Task: estimate the PET-OMat-S (machine-learned potential) result for Al5P3Sb2 (R3m).
Answer: mean atomic volume 24.3 A^3/atom

Q: What does DFT-LDA give for KCsAl2Si2 (potassium cesium aluminum silicide) (P4mm)?
A: The mean atomic volume is 25.7 A^3/atom.

Task: estimate the MN15 result for MgAl2GeN4 (I-42m).
Answer: calculated smallest direct gap 6.152 eV

Q: What does MS0 give for YSc2InN4 (P4mm) (+2.25% biaxial strain in the (001) plane)?
A: The calculated electronic band gap is 0.97 eV.

Q: What does DFT (PBEsol) give for intermetallic NbRh (P2/m) (remark: without LO-TO splitting)?
A: The highest phonon wavenumber at q = 0 (without LO–TO splitting) is 214 cm⁻¹.

Task: estimate the r2SCAN+SOC result for Hf2In2N (hafnium indium nitride) (R-3m).
Answer: calculated electronic band gap 0.00 eV

Task: estimate the PET-OMat-S (machine-learned potential) result for Li2MgIr3Ni3Ga3 (Imm2).
Answer: mean atomic volume 12.9 A^3/atom

Q: What does hybrid DFT (HSE06) give for Ga3N2Sb (Cm)?
A: The ΔE_f is -0.09 eV per atom.